DFT results

compound & system & theory & remark & segregation energy at the most stable site, relative to a substitutional site in bulk RuAl (negative = favorable segregation) [eV] \\
\hline
substitutional Ti on the Ru site at the Σ3 (111)[1-10] symmetric tilt grain boundary of CsCl-type RuAl & solute concentration at the boundary of 1 atom/0.62 nm² & DFT-r2SCAN & not checked against measurements & -0.67 \\